Calculated properties

HISS predicts that a (110)-oriented surface of rock-salt strontium sulphide in Fm$\bar{3}$m (slab thickness = 10.6 Å) has a calculated smallest direct gap of 3.243 eV. In experiments on bulk SrS (NaCl structure, Fm-3m), the smallest direct gap is 4.83 eV (2 K, at X). PBEsol predicts that the Sb$_\text{Ge}$ defect in AuLaSrGe in F$\bar{4}$3m (substituted fraction x = 1/8) has a substitution energy of -0.6 eV. HSE06 gives a (10$\bar{1}$1)-oriented surface of RaAs$_2$O$_6$ in P$\bar{3}$1m (slab thickness = 7.0 Å) a calculated smallest direct gap of 5.053 eV. PBEsol predicts that the Ge$_\text{P}$ defect (3-fold site) in Zn$_2$Cu$_2$Ca$_3$P$_4$ in P$\bar{3}$m1 (substituted fraction x = 1/12) (remark: doubtful) has a net spin moment of the cell of 0.207 μB and a largest spin moment on one atom of 0.019 μB. r2SCAN gives a neutral C interstitial in Ca3Ag2Al7 in R-3m (48-atom cell) a largest shift of a host atom of 0.616 Å. PBEsol+DMFT predicts that a (110)-oriented surface of InFe$_2$Nb in Fm$\bar{3}$m (slab thickness = 6.4 Å) has a largest lasting moment of a d shell in the paramagnet of 1.789 μB, a largest instantaneous moment of a d shell of 2.347 μB and a mass enhancement of the quasiparticles of 3.334. MACE-MPA-0 (machine-learned potential) gives a (111)-oriented surface of Bi$_2$Mg$_6$N in Fm$\bar{3}$m (slab thickness = 5.2 Å) a surface energy of 0.4 J/m². HISS predicts that Ga$_3$InAsSb$_3$ in R3m has a density of states within about 0.4 eV of the Fermi level of 0.033 states/eV per atom.